Calculated properties

IrAl in Pm-3m, No. 221, freestanding 4.02-nm-thick (110)-oriented thin film, conduction along [001] at 300 K, 19 atomic planes thick
functional: r2SCAN
remark: not checked against measurements
ballistic conductance per unit width: 20.4 G₀/nm
ballistic conductance per unit cross-sectional area: 0.393 ×10¹⁵ S/m²
Sharvin conductance per unit area relative to the bulk value: 1.22
fraction of bulk conductivity at the same constant scattering time: 0.970

copper in Fm-3m, No. 225, freestanding 1.24-nm-thick (111)-oriented thin film, conduction along [1-21] at 300 K, 6 atomic planes thick
functional: RPBE on rescaled r2SCAN geometries
remark: not checked against measurements
width-normalized ballistic conductance at ΔEF = -0.2 eV: 16.8 G₀/nm
width-normalized ballistic conductance at ΔEF = -0.1 eV: 17.2 G₀/nm
width-normalized ballistic conductance at ΔEF = +0.1 eV: 17.8 G₀/nm
width-normalized ballistic conductance at ΔEF = +0.2 eV: 18.1 G₀/nm

WC in P-6m2, free-standing 2.98 nm thick (0001) film, 21 atomic layers, both faces W-terminated, 300 K, current along [1-100]
functional: RPBE on rescaled r2SCAN geometries
remark: not checked against measurements
width-normalized ballistic conductance at ΔEF = -0.2 eV: 15.6 G₀/nm
width-normalized ballistic conductance at ΔEF = -0.1 eV: 14.2 G₀/nm
width-normalized ballistic conductance at ΔEF = +0.1 eV: 10.4 G₀/nm
width-normalized ballistic conductance at ΔEF = +0.2 eV: 9.29 G₀/nm

molybdenum in Im-3m, No. 229, freestanding 0.18-nm-thick (111)-oriented thin film, conduction along [10-1] at 300 K, 2 atomic planes thick
functional: RPBE on rescaled r2SCAN geometries
remark: not checked against measurements
width-normalized ballistic conductance at ΔEF = -0.2 eV: 0.000 G₀/nm
width-normalized ballistic conductance at ΔEF = -0.1 eV: 0.000 G₀/nm
width-normalized ballistic conductance at ΔEF = +0.1 eV: 0.000 G₀/nm
width-normalized ballistic conductance at ΔEF = +0.2 eV: 0.000 G₀/nm

tungsten silicide in I4/mmm, No. 139, freestanding 2.97-nm-thick (101)-oriented thin film, 30-atomic-layer slab, both surfaces Si-terminated, unrelaxed spacing of 0.99 Å to the subsurface W layer, T = 300 K, transport along [010]
functional: PBEsol + non-self-consistent spin-orbit coupling on rescaled r2SCAN geometries
remark: not checked against measurements
ballistic conductance per unit width: 10.3 G₀/nm
ballistic conductance per unit cross-sectional area: 0.270 ×10¹⁵ S/m²
Sharvin conductance per unit area relative to the bulk value: 2.06
fraction of bulk conductivity at the same constant scattering time: 1.29

titanium(III) nitride in Fm-3m, No. 225, freestanding 1.1-nm-thick (111)-oriented thin film, 9 atomic planes, both outermost planes Ti, [1-21] transport at 300 K
functional: r2SCAN
remark: not checked against measurements; magnetic here, unlike the bulk, perhaps spuriously
ballistic conductance per unit width: 8.16 G₀/nm
ballistic conductance per unit cross-sectional area: 0.575 ×10¹⁵ S/m²
Sharvin conductance per unit area relative to the bulk value: 0.448
fraction of bulk conductivity at the same constant scattering time: 0.204
ratio of majority-spin to total ballistic conductance: 44 %

RhAl in Pm-3m, free-standing 1.89 nm thick (110) film, 9 atomic layers, 300 K, current along [001]
functional: PBEsol on rescaled r2SCAN geometries
remark: not checked against measurements
ballistic conductance per unit width: 13.2 G₀/nm
ballistic conductance per unit cross-sectional area: 0.541 ×10¹⁵ S/m²
Sharvin conductance per unit area relative to the bulk value: 1.12
fraction of bulk conductivity at the same constant scattering time: 0.911

cobalt monoaluminide in Pm-3m, No. 221, freestanding 0.8-nm-thick (110)-oriented thin film, conduction along [1-10] at 300 K, 4 atomic planes thick
functional: PBEsol
remark: not checked against measurements
width-normalized ballistic conductance at ΔEF = -0.2 eV: 8.01 G₀/nm
width-normalized ballistic conductance at ΔEF = -0.1 eV: 7.55 G₀/nm
width-normalized ballistic conductance at ΔEF = +0.1 eV: 5.29 G₀/nm
width-normalized ballistic conductance at ΔEF = +0.2 eV: 6.69 G₀/nm

cobalt disilicide in Fm-3m, No. 225, freestanding 3.07-nm-thick (111)-oriented thin film, 30-atomic-layer slab, both surfaces Si-terminated, unrelaxed spacing of 0.77 Å to the subsurface Co layer, T = 300 K, transport along [1-21]
functional: PBEsol on rescaled r2SCAN geometries
remark: not checked against measurements
width-normalized ballistic conductance at ΔEF = -0.2 eV: 31.3 G₀/nm
width-normalized ballistic conductance at ΔEF = -0.1 eV: 30.6 G₀/nm
width-normalized ballistic conductance at ΔEF = +0.1 eV: 28.5 G₀/nm
width-normalized ballistic conductance at ΔEF = +0.2 eV: 26.3 G₀/nm

nickel monoaluminide in Pm-3m, No. 221, freestanding 1.29-nm-thick (100)-oriented thin film, 9-atomic-layer slab, Al termination on both surfaces, ordered O overlayer adsorbed on the upper one at a coverage of 6.1 atoms/nm², 300 K, current ∥ [010]
functional: RPBE on rescaled r2SCAN geometries
remark: not checked against measurements
ballistic conductance per unit width: 13.8 G₀/nm
ballistic conductance per unit cross-sectional area: 0.818 ×10¹⁵ S/m²
Sharvin conductance per unit area relative to the bulk value: 0.847
fraction of bulk conductivity at the same constant scattering time: 0.620
ballistic conductance normalised by that of the bare film for the same transport direction: 0.856

elemental rhodium in Fm-3m, No. 225, freestanding 0.67-nm-thick (110)-oriented thin film, thickness: 5 atomic layers, top-side adsorbate: ordered F at 9.8 atoms/nm², temperature: 300 K, transport direction: [001]
functional: RPBE on rescaled r2SCAN geometries
remark: not checked against measurements; functionals differ widely on its moments
width-normalized ballistic conductance at ΔEF = -0.2 eV: 8.47 G₀/nm
width-normalized ballistic conductance at ΔEF = -0.1 eV: 7.07 G₀/nm
width-normalized ballistic conductance at ΔEF = +0.1 eV: 8.70 G₀/nm
width-normalized ballistic conductance at ΔEF = +0.2 eV: 8.70 G₀/nm

elemental ruthenium in P6_3/mmc, No. 194, freestanding 2.35-nm-thick (0001)-oriented thin film, conduction along [11-20] at 300 K, 11 atomic planes thick
functional: r2SCAN
remark: not checked against measurements
ballistic conductance per unit width: 45.7 G₀/nm
ballistic conductance per unit cross-sectional area: 1.51 ×10¹⁵ S/m²
Sharvin conductance per unit area relative to the bulk value: 1.03
fraction of bulk conductivity at the same constant scattering time: 0.925

ruthenium monoaluminide in Pm-3m, No. 221, freestanding 1.04-nm-thick (100)-oriented thin film, 7-atomic-layer slab, Al termination on both surfaces, ordered F overlayer adsorbed on the upper one at a coverage of 5.6 atoms/nm², 300 K, current ∥ [011]
functional: PBEsol on rescaled r2SCAN geometries
remark: not checked against measurements
width-normalized ballistic conductance at ΔEF = -0.2 eV: 14.3 G₀/nm
width-normalized ballistic conductance at ΔEF = -0.1 eV: 13.0 G₀/nm
width-normalized ballistic conductance at ΔEF = +0.1 eV: 10.0 G₀/nm
width-normalized ballistic conductance at ΔEF = +0.2 eV: 8.93 G₀/nm

moly disilicide in I4/mmm, No. 139, freestanding 1.81-nm-thick (110)-oriented thin film, thickness: 8 atomic layers, top-side adsorbate: ordered O at 5.6 atoms/nm², temperature: 300 K, transport direction: [1-1-1]
functional: PBEsol on rescaled r2SCAN geometries
remark: not checked against measurements
ballistic conductance per unit width: 5.93 G₀/nm
ballistic conductance per unit cross-sectional area: 0.254 ×10¹⁵ S/m²
Sharvin conductance per unit area relative to the bulk value: 1.63
fraction of bulk conductivity at the same constant scattering time: 0.913
ballistic conductance normalised by that of the bare film for the same transport direction: 0.812

iridium in Fm-3m, No. 225, freestanding 0.68-nm-thick (110)-oriented thin film, thickness: 5 atomic layers, top-side adsorbate: ordered O at 9.5 atoms/nm², temperature: 300 K, transport direction: [1-10]
functional: RPBE on rescaled r2SCAN geometries
remark: not checked against measurements
width-normalized ballistic conductance at ΔEF = -0.2 eV: 10.3 G₀/nm
width-normalized ballistic conductance at ΔEF = -0.1 eV: 9.97 G₀/nm
width-normalized ballistic conductance at ΔEF = +0.1 eV: 11.9 G₀/nm
width-normalized ballistic conductance at ΔEF = +0.2 eV: 14.5 G₀/nm

elemental tantalum in Im-3m, No. 229, freestanding 1.17-nm-thick (110)-oriented thin film, thickness: 5 atomic layers, top-side adsorbate: ordered N at 6.5 atoms/nm², temperature: 300 K, transport direction: [001]
functional: r2SCAN
remark: not checked against measurements
width-normalized ballistic conductance at ΔEF = -0.2 eV: 21.7 G₀/nm
width-normalized ballistic conductance at ΔEF = -0.1 eV: 21.2 G₀/nm
width-normalized ballistic conductance at ΔEF = +0.1 eV: 19.2 G₀/nm
width-normalized ballistic conductance at ΔEF = +0.2 eV: 18.6 G₀/nm